{"compound": "Hf4Ru5Zn", "space_group": "P4/mmm", "method": "HSE", "electronic DOS in a window of about ±0.2 eV centered on the Fermi energy [states/eV per atom]": 0.269, "isotropic shear modulus μ (Hill approximation) [GPa]": 113.4, "polycrystalline Young's modulus (Hill) [GPa]": 287.3, "elastic stiffness c11 [GPa]": 403.6, "elastic stiffness c12 [GPa]": 115.3, "elastic stiffness c13 [GPa]": 104.2}
{"compound": "InNiPdSn", "space_group": "P4mm", "system": "[001] axis strained uniaxially by -1.2%", "method": "HSE", "electronic DOS in a window of about ±0.2 eV centered on the Fermi energy [states/eV per atom]": 0.262, "average vF [10⁵ m/s]": 9.228}